Relaxed structures from a DFT study of CH2CH2OH adsorbed on Ir(111) precovered with 1.9 (Cp) per nm²

They can include metastable forms and reference structures, such as a clean host or a free molecule. Learned potentials proposed many of the starting structures, and made any amorphous part.

A slab (C17H20Ir150O), relaxed in rev-vdW-DF2 with the first 100 atoms held:
188
Lattice="13.643 0 0 -6.8215 11.8152 0 0 0 27.5" pbc="T T F"
Ir 1.364 0.788 6
Ir 4.093 0.788 6
Ir 6.821 0.788 6
Ir 9.55 0.788 6
Ir 12.279 0.788 6
Ir 0 3.151 6
Ir 2.729 3.151 6
Ir 5.457 3.151 6
Ir 8.186 3.151 6
Ir 10.914 3.151 6
Ir -1.364 5.514 6
Ir 1.364 5.514 6
Ir 4.093 5.514 6
Ir 6.822 5.514 6
Ir 9.55 5.514 6
Ir -2.729 7.877 6
Ir 0 7.877 6
Ir 2.729 7.877 6
Ir 5.457 7.877 6
Ir 8.186 7.877 6
Ir -4.093 10.24 6
Ir -1.364 10.24 6
Ir 1.364 10.24 6
Ir 4.093 10.24 6
Ir 6.822 10.24 6
Ir 0 0 8.228
Ir 2.729 0 8.228
Ir 5.457 0 8.228
Ir 8.186 0 8.228
Ir 10.914 0 8.228
Ir -1.364 2.363 8.228
Ir 1.364 2.363 8.228
Ir 4.093 2.363 8.228
Ir 6.822 2.363 8.228
Ir 9.55 2.363 8.228
Ir -2.729 4.726 8.228
Ir 0 4.726 8.228
Ir 2.729 4.726 8.228
Ir 5.457 4.726 8.228
Ir 8.186 4.726 8.228
Ir -4.093 7.089 8.228
Ir -1.364 7.089 8.228
Ir 1.364 7.089 8.228
Ir 4.093 7.089 8.228
Ir 6.821 7.089 8.228
Ir -5.457 9.452 8.228
Ir -2.729 9.452 8.228
Ir 0 9.452 8.228
Ir 2.729 9.452 8.228
Ir 5.457 9.452 8.228
Ir 0 1.575 10.456
Ir 2.729 1.575 10.456
Ir 5.457 1.575 10.456
Ir 8.186 1.575 10.456
Ir 10.914 1.575 10.456
Ir -1.364 3.938 10.456
Ir 1.364 3.938 10.456
Ir 4.093 3.938 10.456
Ir 6.822 3.938 10.456
Ir 9.55 3.938 10.456
Ir -2.729 6.301 10.456
Ir 0 6.301 10.456
Ir 2.729 6.301 10.456
Ir 5.457 6.301 10.456
Ir 8.186 6.301 10.456
Ir -4.093 8.665 10.456
Ir -1.364 8.665 10.456
Ir 1.364 8.665 10.456
Ir 4.093 8.665 10.456
Ir 6.821 8.665 10.456
Ir -5.457 11.027 10.456
Ir -2.729 11.027 10.456
Ir 0 11.027 10.456
Ir 2.729 11.027 10.456
Ir 5.457 11.027 10.456
Ir 1.364 0.788 12.684
Ir 4.093 0.788 12.684
Ir 6.821 0.788 12.684
Ir 9.55 0.788 12.684
Ir 12.279 0.788 12.684
Ir 0 3.151 12.684
Ir 2.729 3.151 12.684
Ir 5.457 3.151 12.684
Ir 8.186 3.151 12.684
Ir 10.914 3.151 12.684
Ir -1.364 5.514 12.684
Ir 1.364 5.514 12.684
Ir 4.093 5.514 12.684
Ir 6.822 5.514 12.684
Ir 9.55 5.514 12.684
Ir -2.729 7.877 12.684
Ir 0 7.877 12.684
Ir 2.729 7.877 12.684
Ir 5.457 7.877 12.684
Ir 8.186 7.877 12.684
Ir -4.093 10.24 12.684
Ir -1.364 10.24 12.684
Ir 1.364 10.24 12.684
Ir 4.093 10.24 12.684
Ir 6.822 10.24 12.684
Ir 2.729 0.002 14.914
Ir 5.456 0.016 14.912
Ir -1.361 2.368 14.904
Ir 1.374 2.361 14.902
Ir 4.093 2.363 14.913
Ir 6.805 2.355 14.902
Ir 9.55 2.378 14.904
Ir -0.008 4.737 14.94
Ir 2.739 4.73 14.93
Ir 5.441 4.72 14.906
Ir 8.19 4.725 14.91
Ir 10.912 4.724 14.913
Ir -4.092 7.108 14.899
Ir -1.348 7.081 14.905
Ir 1.36 7.087 14.91
Ir 4.089 7.082 14.897
Ir 6.819 7.1 14.905
Ir -2.741 9.442 14.917
Ir 0.012 9.442 14.905
Ir 2.714 9.444 14.912
Ir 5.469 9.436 14.918
Ir 8.187 9.447 14.91
Ir -6.809 11.805 14.893
Ir 1.364 11.812 14.882
Ir 4.097 11.81 14.884
Ir 1.344 3.913 17.039
Ir 6.845 3.953 17.039
Ir 8.187 6.272 17.043
Ir -1.376 8.673 17.044
Ir -2.691 11.008 17.039
Ir 10.91 1.549 17.072
Ir -0.007 1.563 17.07
Ir 2.707 1.571 17.145
Ir 8.2 1.556 17.059
Ir -1.373 3.929 17.109
Ir -2.738 6.3 17.051
Ir 2.747 6.314 17.138
Ir 5.447 6.309 17.065
Ir 4.105 8.676 17.053
Ir -5.472 11.043 17.139
Ir 0.022 11.043 17.062
Ir 2.733 11.056 17.073
Ir 5.43 11.05 17.051
Ir 9.535 3.929 17.203
Ir 5.489 1.548 17.28
Ir 4.097 3.955 17.273
Ir -0.019 6.298 17.277
Ir -4.069 8.657 17.281
Ir 1.376 8.708 17.273
Ir 6.788 8.657 17.274
C 3.235 1.842 19.192
C 2.24 6.602 19.19
C -5.469 10.466 19.19
C 4.617 1.272 19.274
C 5.582 2.34 19.314
C 3.43 3.323 19.268
C 4.835 3.629 19.311
C 9.602 3.883 19.326
C 0.851 6.043 19.271
C -0.099 7.124 19.309
C 2.06 8.085 19.27
C -4.722 8.188 19.314
C 7.431 8.188 19.314
C 0.659 8.405 19.312
C -4.282 9.558 19.273
C 6.99 9.556 19.272
H 11.979 2.789 19.399
O -1.548 3.768 19.394
H 4.807 0.279 19.684
H 9.401 2.851 19.659
H 2.657 3.967 19.686
H 8.779 4.516 19.703
H 0.637 5.055 19.683
H -2.617 5.461 19.738
H 2.842 8.736 19.664
H -3.33 9.896 19.687
H 6.034 9.9 19.671
H 2.468 1.408 19.845
H 6.576 2.254 19.754
H 5.256 4.534 19.754
H 3.008 6.164 19.841
H -1.088 7.054 19.763
H -4.155 7.374 19.767
H 6.859 7.37 19.754
H 0.249 9.316 19.751
H -5.478 11.353 19.836
C 10.889 4.386 19.939
H 10.919 4.216 21.032

A slab (C17H20Ir150O), relaxed in rev-vdW-DF2 with the first 100 atoms held:
188
Lattice="13.643 0 0 -6.8215 11.8152 0 0 0 27.5" pbc="T T F"
Ir 1.364 0.788 6
Ir 4.093 0.788 6
Ir 6.821 0.788 6
Ir 9.55 0.788 6
Ir 12.279 0.788 6
Ir 0 3.151 6
Ir 2.729 3.151 6
Ir 5.457 3.151 6
Ir 8.186 3.151 6
Ir 10.914 3.151 6
Ir -1.364 5.514 6
Ir 1.364 5.514 6
Ir 4.093 5.514 6
Ir 6.822 5.514 6
Ir 9.55 5.514 6
Ir -2.729 7.877 6
Ir 0 7.877 6
Ir 2.729 7.877 6
Ir 5.457 7.877 6
Ir 8.186 7.877 6
Ir -4.093 10.24 6
Ir -1.364 10.24 6
Ir 1.364 10.24 6
Ir 4.093 10.24 6
Ir 6.822 10.24 6
Ir 0 0 8.228
Ir 2.729 0 8.228
Ir 5.457 0 8.228
Ir 8.186 0 8.228
Ir 10.914 0 8.228
Ir -1.364 2.363 8.228
Ir 1.364 2.363 8.228
Ir 4.093 2.363 8.228
Ir 6.822 2.363 8.228
Ir 9.55 2.363 8.228
Ir -2.729 4.726 8.228
Ir 0 4.726 8.228
Ir 2.729 4.726 8.228
Ir 5.457 4.726 8.228
Ir 8.186 4.726 8.228
Ir -4.093 7.089 8.228
Ir -1.364 7.089 8.228
Ir 1.364 7.089 8.228
Ir 4.093 7.089 8.228
Ir 6.821 7.089 8.228
Ir -5.457 9.452 8.228
Ir -2.729 9.452 8.228
Ir 0 9.452 8.228
Ir 2.729 9.452 8.228
Ir 5.457 9.452 8.228
Ir 0 1.575 10.456
Ir 2.729 1.575 10.456
Ir 5.457 1.575 10.456
Ir 8.186 1.575 10.456
Ir 10.914 1.575 10.456
Ir -1.364 3.938 10.456
Ir 1.364 3.938 10.456
Ir 4.093 3.938 10.456
Ir 6.822 3.938 10.456
Ir 9.55 3.938 10.456
Ir -2.729 6.301 10.456
Ir 0 6.301 10.456
Ir 2.729 6.301 10.456
Ir 5.457 6.301 10.456
Ir 8.186 6.301 10.456
Ir -4.093 8.665 10.456
Ir -1.364 8.665 10.456
Ir 1.364 8.665 10.456
Ir 4.093 8.665 10.456
Ir 6.821 8.665 10.456
Ir -5.457 11.027 10.456
Ir -2.729 11.027 10.456
Ir 0 11.027 10.456
Ir 2.729 11.027 10.456
Ir 5.457 11.027 10.456
Ir 1.364 0.788 12.684
Ir 4.093 0.788 12.684
Ir 6.821 0.788 12.684
Ir 9.55 0.788 12.684
Ir 12.279 0.788 12.684
Ir 0 3.151 12.684
Ir 2.729 3.151 12.684
Ir 5.457 3.151 12.684
Ir 8.186 3.151 12.684
Ir 10.914 3.151 12.684
Ir -1.364 5.514 12.684
Ir 1.364 5.514 12.684
Ir 4.093 5.514 12.684
Ir 6.822 5.514 12.684
Ir 9.55 5.514 12.684
Ir -2.729 7.877 12.684
Ir 0 7.877 12.684
Ir 2.729 7.877 12.684
Ir 5.457 7.877 12.684
Ir 8.186 7.877 12.684
Ir -4.093 10.24 12.684
Ir -1.364 10.24 12.684
Ir 1.364 10.24 12.684
Ir 4.093 10.24 12.684
Ir 6.822 10.24 12.684
Ir 2.719 0.005 14.926
Ir 5.455 0.016 14.911
Ir -1.362 2.368 14.906
Ir 1.374 2.36 14.903
Ir 4.094 2.365 14.914
Ir 6.805 2.358 14.903
Ir 9.549 2.38 14.903
Ir -0.008 4.737 14.939
Ir 2.739 4.731 14.928
Ir 5.442 4.72 14.904
Ir 8.189 4.724 14.908
Ir 10.912 4.724 14.912
Ir -4.094 7.099 14.893
Ir -1.347 7.08 14.905
Ir 1.36 7.089 14.91
Ir 4.088 7.082 14.897
Ir 6.814 7.102 14.912
Ir 0.01 9.441 14.904
Ir 2.714 9.444 14.911
Ir 5.471 9.441 14.91
Ir -2.738 9.453 14.902
Ir 8.183 9.453 14.909
Ir -6.801 11.802 14.901
Ir 1.361 11.813 14.88
Ir 4.097 11.81 14.887
Ir 1.342 3.916 17.039
Ir 6.844 3.952 17.039
Ir 8.188 6.273 17.049
Ir -1.387 8.677 17.041
Ir 4.103 8.675 17.047
Ir -2.694 11.006 17.039
Ir 5.427 11.049 17.043
Ir -0.009 1.575 17.066
Ir 2.71 1.582 17.145
Ir 8.201 1.555 17.059
Ir 10.908 1.55 17.071
Ir -1.374 3.929 17.111
Ir -2.748 6.306 17.053
Ir 2.745 6.318 17.137
Ir 5.448 6.309 17.067
Ir -4.071 8.642 17.149
Ir 0.016 11.043 17.062
Ir 2.734 11.055 17.072
Ir 9.533 3.931 17.203
Ir 5.491 1.551 17.282
Ir 4.095 3.962 17.274
Ir -0.022 6.3 17.273
Ir 6.794 8.638 17.276
Ir 1.374 8.71 17.271
Ir -5.462 11.038 17.272
C 3.241 1.856 19.194
C 2.237 6.609 19.19
C -4.595 8.919 19.192
C 4.626 1.289 19.276
C 5.588 2.359 19.312
C 3.434 3.337 19.27
C 4.838 3.646 19.309
C 9.593 3.879 19.326
C 0.85 6.045 19.268
C -0.104 7.123 19.304
C 2.053 8.091 19.269
C 0.65 8.407 19.308
C 7.665 8.352 19.272
C 6.704 9.422 19.315
C -4.786 10.4 19.266
C 7.453 10.71 19.312
H 11.974 2.812 19.41
O -1.558 3.79 19.399
H 4.825 0.298 19.689
H 9.407 2.842 19.656
H 2.66 3.981 19.687
H 8.76 4.499 19.702
H 5.259 4.553 19.747
H 0.639 5.057 19.68
H -2.651 5.477 19.73
H 7.48 7.354 19.671
H 2.83 8.746 19.667
H 0.236 9.316 19.745
H -4.012 11.044 19.68
H 6.583 2.275 19.751
H 3.007 6.174 19.841
H -1.094 7.051 19.756
H -3.829 8.476 19.841
H 5.709 9.341 19.755
H -6.609 11.616 19.753
H 2.472 1.427 19.851
C 10.871 4.402 19.938
H 10.901 4.237 21.032

A slab (C17H20Ir150O), relaxed in rev-vdW-DF2 with the first 100 atoms held:
188
Lattice="13.643 0 0 -6.8215 11.8152 0 0 0 27.5" pbc="T T F"
Ir 1.364 0.788 6
Ir 4.093 0.788 6
Ir 6.821 0.788 6
Ir 9.55 0.788 6
Ir 12.279 0.788 6
Ir 0 3.151 6
Ir 2.729 3.151 6
Ir 5.457 3.151 6
Ir 8.186 3.151 6
Ir 10.914 3.151 6
Ir -1.364 5.514 6
Ir 1.364 5.514 6
Ir 4.093 5.514 6
Ir 6.822 5.514 6
Ir 9.55 5.514 6
Ir -2.729 7.877 6
Ir 0 7.877 6
Ir 2.729 7.877 6
Ir 5.457 7.877 6
Ir 8.186 7.877 6
Ir -4.093 10.24 6
Ir -1.364 10.24 6
Ir 1.364 10.24 6
Ir 4.093 10.24 6
Ir 6.822 10.24 6
Ir 0 0 8.228
Ir 2.729 0 8.228
Ir 5.457 0 8.228
Ir 8.186 0 8.228
Ir 10.914 0 8.228
Ir -1.364 2.363 8.228
Ir 1.364 2.363 8.228
Ir 4.093 2.363 8.228
Ir 6.822 2.363 8.228
Ir 9.55 2.363 8.228
Ir -2.729 4.726 8.228
Ir 0 4.726 8.228
Ir 2.729 4.726 8.228
Ir 5.457 4.726 8.228
Ir 8.186 4.726 8.228
Ir -4.093 7.089 8.228
Ir -1.364 7.089 8.228
Ir 1.364 7.089 8.228
Ir 4.093 7.089 8.228
Ir 6.821 7.089 8.228
Ir -5.457 9.452 8.228
Ir -2.729 9.452 8.228
Ir 0 9.452 8.228
Ir 2.729 9.452 8.228
Ir 5.457 9.452 8.228
Ir 0 1.575 10.456
Ir 2.729 1.575 10.456
Ir 5.457 1.575 10.456
Ir 8.186 1.575 10.456
Ir 10.914 1.575 10.456
Ir -1.364 3.938 10.456
Ir 1.364 3.938 10.456
Ir 4.093 3.938 10.456
Ir 6.822 3.938 10.456
Ir 9.55 3.938 10.456
Ir -2.729 6.301 10.456
Ir 0 6.301 10.456
Ir 2.729 6.301 10.456
Ir 5.457 6.301 10.456
Ir 8.186 6.301 10.456
Ir -4.093 8.665 10.456
Ir -1.364 8.665 10.456
Ir 1.364 8.665 10.456
Ir 4.093 8.665 10.456
Ir 6.821 8.665 10.456
Ir -5.457 11.027 10.456
Ir -2.729 11.027 10.456
Ir 0 11.027 10.456
Ir 2.729 11.027 10.456
Ir 5.457 11.027 10.456
Ir 1.364 0.788 12.684
Ir 4.093 0.788 12.684
Ir 6.821 0.788 12.684
Ir 9.55 0.788 12.684
Ir 12.279 0.788 12.684
Ir 0 3.151 12.684
Ir 2.729 3.151 12.684
Ir 5.457 3.151 12.684
Ir 8.186 3.151 12.684
Ir 10.914 3.151 12.684
Ir -1.364 5.514 12.684
Ir 1.364 5.514 12.684
Ir 4.093 5.514 12.684
Ir 6.822 5.514 12.684
Ir 9.55 5.514 12.684
Ir -2.729 7.877 12.684
Ir 0 7.877 12.684
Ir 2.729 7.877 12.684
Ir 5.457 7.877 12.684
Ir 8.186 7.877 12.684
Ir -4.093 10.24 12.684
Ir -1.364 10.24 12.684
Ir 1.364 10.24 12.684
Ir 4.093 10.24 12.684
Ir 6.822 10.24 12.684
Ir 2.725 0.012 14.915
Ir 5.462 0.002 14.915
Ir 1.381 2.349 14.907
Ir 4.09 2.365 14.91
Ir 6.816 2.357 14.895
Ir 9.546 2.372 14.907
Ir 12.277 2.363 14.897
Ir -0.009 4.723 14.923
Ir 2.742 4.721 14.905
Ir 5.442 4.724 14.917
Ir 8.19 4.719 14.904
Ir 10.908 4.72 14.911
Ir -4.093 7.091 14.876
Ir -1.362 7.108 14.902
Ir 1.367 7.108 14.902
Ir 4.095 7.096 14.898
Ir 6.824 7.103 14.913
Ir -2.715 9.446 14.913
Ir 2.726 9.438 14.932
Ir 8.172 9.446 14.904
Ir 0.001 9.451 14.913
Ir 5.459 9.453 14.914
Ir 1.36 11.807 14.898
Ir 4.105 11.806 14.909
Ir 6.811 11.801 14.899
Ir 6.849 3.948 17.049
Ir 1.341 3.956 17.045
Ir 0.005 6.277 17.044
Ir -5.448 11.035 17.046
Ir -2.764 11.008 17.036
Ir 2.729 11.07 17.038
Ir -0.017 1.584 17.063
Ir 5.478 1.58 17.139
Ir 8.184 1.58 17.067
Ir 10.915 1.574 17.068
Ir -1.358 3.948 17.105
Ir -2.751 6.309 17.061
Ir 2.733 6.306 17.061
Ir 5.463 6.286 17.056
Ir 8.205 6.297 17.066
Ir -4.095 8.636 17.064
Ir 4.094 8.643 17.14
Ir 0.007 11.05 17.142
Ir 9.539 3.937 17.219
Ir 2.706 1.559 17.274
Ir 4.101 3.971 17.274
Ir 6.849 8.635 17.281
Ir -1.406 8.656 17.28
Ir 1.378 8.657 17.274
Ir 5.451 11.057 17.287
C 4.971 1.869 19.189
C 4.599 8.937 19.194
C -0.017 10.465 19.189
C 3.591 1.292 19.27
C 2.623 2.357 19.309
C 4.771 3.349 19.272
C 3.365 3.649 19.311
C 9.619 3.913 19.338
C -0.759 8.185 19.315
C 0.731 8.186 19.313
C 5.977 8.362 19.276
C 6.947 9.423 19.317
C -1.202 9.554 19.272
C 1.167 9.556 19.266
C 4.8 10.421 19.277
C 6.208 10.716 19.317
H 11.968 2.816 19.381
O -1.533 3.791 19.389
H 3.409 0.298 19.681
H 9.419 2.881 19.678
H 5.545 4.005 19.674
H 8.797 4.548 19.712
H -2.599 5.496 19.721
H 6.157 7.362 19.676
H -2.156 9.887 19.683
H 2.113 9.903 19.68
H 4.041 11.085 19.695
H 5.743 1.435 19.837
H 1.63 2.273 19.754
H 2.939 4.551 19.751
H -1.326 7.371 19.765
H 1.302 7.369 19.757
H 3.839 8.486 19.846
H 7.943 9.33 19.752
H -0.009 11.348 19.841
H 6.634 11.616 19.763
C 10.91 4.423 19.935
H 10.946 4.266 21.029

A slab (C17H20Ir150O), relaxed in rev-vdW-DF2 with the first 100 atoms held:
188
Lattice="13.643 0 0 -6.8215 11.8152 0 0 0 27.5" pbc="T T F"
Ir 1.364 0.788 6
Ir 4.093 0.788 6
Ir 6.821 0.788 6
Ir 9.55 0.788 6
Ir 12.279 0.788 6
Ir 0 3.151 6
Ir 2.729 3.151 6
Ir 5.457 3.151 6
Ir 8.186 3.151 6
Ir 10.914 3.151 6
Ir -1.364 5.514 6
Ir 1.364 5.514 6
Ir 4.093 5.514 6
Ir 6.822 5.514 6
Ir 9.55 5.514 6
Ir -2.729 7.877 6
Ir 0 7.877 6
Ir 2.729 7.877 6
Ir 5.457 7.877 6
Ir 8.186 7.877 6
Ir -4.093 10.24 6
Ir -1.364 10.24 6
Ir 1.364 10.24 6
Ir 4.093 10.24 6
Ir 6.822 10.24 6
Ir 0 0 8.228
Ir 2.729 0 8.228
Ir 5.457 0 8.228
Ir 8.186 0 8.228
Ir 10.914 0 8.228
Ir -1.364 2.363 8.228
Ir 1.364 2.363 8.228
Ir 4.093 2.363 8.228
Ir 6.822 2.363 8.228
Ir 9.55 2.363 8.228
Ir -2.729 4.726 8.228
Ir 0 4.726 8.228
Ir 2.729 4.726 8.228
Ir 5.457 4.726 8.228
Ir 8.186 4.726 8.228
Ir -4.093 7.089 8.228
Ir -1.364 7.089 8.228
Ir 1.364 7.089 8.228
Ir 4.093 7.089 8.228
Ir 6.821 7.089 8.228
Ir -5.457 9.452 8.228
Ir -2.729 9.452 8.228
Ir 0 9.452 8.228
Ir 2.729 9.452 8.228
Ir 5.457 9.452 8.228
Ir 0 1.575 10.456
Ir 2.729 1.575 10.456
Ir 5.457 1.575 10.456
Ir 8.186 1.575 10.456
Ir 10.914 1.575 10.456
Ir -1.364 3.938 10.456
Ir 1.364 3.938 10.456
Ir 4.093 3.938 10.456
Ir 6.822 3.938 10.456
Ir 9.55 3.938 10.456
Ir -2.729 6.301 10.456
Ir 0 6.301 10.456
Ir 2.729 6.301 10.456
Ir 5.457 6.301 10.456
Ir 8.186 6.301 10.456
Ir -4.093 8.665 10.456
Ir -1.364 8.665 10.456
Ir 1.364 8.665 10.456
Ir 4.093 8.665 10.456
Ir 6.821 8.665 10.456
Ir -5.457 11.027 10.456
Ir -2.729 11.027 10.456
Ir 0 11.027 10.456
Ir 2.729 11.027 10.456
Ir 5.457 11.027 10.456
Ir 1.364 0.788 12.684
Ir 4.093 0.788 12.684
Ir 6.821 0.788 12.684
Ir 9.55 0.788 12.684
Ir 12.279 0.788 12.684
Ir 0 3.151 12.684
Ir 2.729 3.151 12.684
Ir 5.457 3.151 12.684
Ir 8.186 3.151 12.684
Ir 10.914 3.151 12.684
Ir -1.364 5.514 12.684
Ir 1.364 5.514 12.684
Ir 4.093 5.514 12.684
Ir 6.822 5.514 12.684
Ir 9.55 5.514 12.684
Ir -2.729 7.877 12.684
Ir 0 7.877 12.684
Ir 2.729 7.877 12.684
Ir 5.457 7.877 12.684
Ir 8.186 7.877 12.684
Ir -4.093 10.24 12.684
Ir -1.364 10.24 12.684
Ir 1.364 10.24 12.684
Ir 4.093 10.24 12.684
Ir 6.822 10.24 12.684
Ir 2.725 0.002 14.9
Ir -1.361 2.365 14.897
Ir 1.365 2.382 14.905
Ir 4.091 2.381 14.896
Ir 6.826 2.362 14.88
Ir 9.553 2.373 14.904
Ir 0.005 4.718 14.941
Ir 2.728 4.728 14.912
Ir 5.443 4.72 14.913
Ir 8.195 4.722 14.903
Ir 10.913 4.723 14.916
Ir -4.09 7.089 14.877
Ir -1.353 7.104 14.91
Ir 1.373 7.101 14.925
Ir 4.085 7.092 14.922
Ir 6.819 7.102 14.911
Ir -2.716 9.438 14.906
Ir 0.004 9.447 14.913
Ir 2.723 9.43 14.936
Ir 8.165 9.442 14.901
Ir 5.456 9.451 14.917
Ir -1.356 11.807 14.894
Ir 1.369 11.803 14.897
Ir 4.104 11.804 14.91
Ir 6.805 11.8 14.9
Ir 2.73 1.535 17.043
Ir -0.024 6.296 17.04
Ir 5.498 6.275 17.04
Ir -5.43 11.046 17.043
Ir -2.761 11.047 17.044
Ir 2.729 11.066 17.04
Ir -0.014 1.576 17.066
Ir 5.477 1.574 17.056
Ir 8.178 1.583 17.065
Ir 10.913 1.572 17.068
Ir -1.373 3.938 17.105
Ir 6.84 3.918 17.061
Ir -2.755 6.314 17.062
Ir 2.748 6.297 17.139
Ir 8.207 6.297 17.065
Ir -4.098 8.644 17.061
Ir 4.097 8.66 17.139
Ir -0.006 11.073 17.134
Ir 9.537 3.934 17.226
Ir 1.347 3.924 17.269
Ir 4.136 3.912 17.268
Ir 6.851 8.636 17.281
Ir -1.411 8.668 17.269
Ir 1.363 8.671 17.295
Ir 5.455 11.06 17.287
C 2.807 5.688 19.188
C 4.597 8.948 19.195
C -0.06 10.535 19.183
C 1.995 3.432 19.302
C 3.483 3.39 19.298
C 9.609 3.912 19.345
C 3.965 4.744 19.267
C 1.593 4.813 19.27
C -0.825 8.267 19.322
C 0.662 8.257 19.331
C 5.974 8.366 19.276
C 6.949 9.423 19.314
C -1.253 9.638 19.255
C 1.116 9.619 19.277
C 4.806 10.43 19.28
C 6.215 10.719 19.317
H 11.945 2.814 19.385
O -1.545 3.787 19.405
H -2.214 9.993 19.632
H 4.036 2.55 19.719
H 1.401 2.632 19.746
H 9.41 2.882 19.687
H 8.785 4.545 19.713
H 4.926 5.049 19.685
H 0.641 5.16 19.676
H -2.608 5.498 19.723
H 6.152 7.368 19.681
H 2.061 9.959 19.7
H 4.05 11.098 19.696
H -1.405 7.466 19.781
H 1.209 7.455 19.82
H 7.943 9.327 19.752
H -0.06 11.436 19.809
H 6.649 11.617 19.758
C 10.897 4.426 19.944
H 2.86 6.556 19.856
H 3.834 8.51 19.852
H 10.93 4.276 21.04
